We ran r2SCAN on SrSn2S3 in I4/mmm (on the lattice of CaSn2S3) and found that its reflectance (589 nm) is 45.16 %, its index of refraction at 589 nm is 3.905, its 589 nm extinction coefficient is 2.103, its index of refraction at 193 nm is 1.454 and its 193 nm extinction coefficient is 1.588.
When LuAgF4 in P4/mmm is calculated with HSE06+BSE, the reflectance (589 nm) is 6.087 % and the index of refraction at 589 nm is 1.655.
We ran PBEsol on Be4Te3O in Amm2 and found that its reflectance (589 nm) is 25.20 %, its index of refraction at 589 nm is 2.997, its 589 nm extinction coefficient is 0.224, its index of refraction at 193 nm is 1.912 and its 193 nm extinction coefficient is 2.564.
We ran TPSS on SrNbO3 in R-3c and found that its reflectance (589 nm) is 31.03 %, its index of refraction at 589 nm is 0.354, its 589 nm extinction coefficient is 0.469, its index of refraction at 193 nm is 1.565 and its 193 nm extinction coefficient is 1.018.
We ran CAM-B3LYP on NaSr2NSe in P4/mmm and found that its reflectance (589 nm) is 11.55 %, its index of refraction at 589 nm is 2.029, its 589 nm extinction coefficient is 0.000, its index of refraction at 193 nm is 2.470 and its 193 nm extinction coefficient is 0.412.
We ran PBE0-1/3 on Mg5ZnO6 in P-6m2 and found that its reflectance (589 nm) is 5.359 %, its index of refraction at 589 nm is 1.603, its 589 nm extinction coefficient is 0.000, its index of refraction at 193 nm is 1.833 and its 193 nm extinction coefficient is 0.166.
We ran HSE06 on BaSn2S3 in I4/mmm and found that its reflectance (589 nm) is 41.87 %, its index of refraction at 589 nm is 4.446, its 589 nm extinction coefficient is 0.966, its index of refraction at 193 nm is 1.605 and its 193 nm extinction coefficient is 1.206.
When CaMg2NBi in P4/mmm is calculated with LDA, the reflectance (589 nm) is 42.72 %, the index of refraction at 589 nm is 4.251, the 589 nm extinction coefficient is 1.452, the index of refraction at 193 nm is 1.199 and the 193 nm extinction coefficient is 2.181.